Computed values

formula	space group	system	method	remark	ΔE_rel at q = +1, initial geometry q = 0 [eV]
diamond cubic silicon	Fd3̄m	complex formed by substitutional antimony and substitutional bismuth, total spin moment of 1 μB in the +1 charge state and 0 μB in the 0 charge state	r²SCAN	it has rearranged away from the named sites; the pair isn't bound at some charges; such values missed their lab check	0.38